{"compound": "an interstitial N2 molecule in amorphous InGaZnO4", "system": "charge 0, as an N2 molecule, with N bonded to no metal, and N bonded to no metal", "method": "r2SCAN meta-GGA", "remark": "a learned potential made the glass", "bond distance R_N–N [Å]": 1.093, "largest harmonic vibrational wavenumber with only the defect atoms free to move [cm^-1]": 2400, "average Bader effective charge of the N in question [e]": -0.03}